magnesium monosulfide (F-43m); DFT-PBE; Hill shear modulus: 19.79 GPa; VRH Young's modulus: 53.07 GPa; C11: 69.94 GPa; C12: 48.33 GPa; C44: 29.66 GPa
Janus SnSSe (P3m1); B3PW91; calculated Eg^dir: 2.278 eV